First-principles data

monoclinic tungsten molybdenum silicide W2MoSi6 in C2/m, under biaxial strain of +1% in the (001) plane, other dimensions fixed; GGA-PBEsol (remark: doubtful: the average over energy may be far from the value at the Fermi level itself, and can even change the other way); mean density of states in a window of roughly ±0.2 eV centred on EF 0.090 states/eV per atom
cubic perovskite WSrO3; MS2; mean density of states in a window of roughly ±0.2 eV centred on EF 0.328 states/eV per atom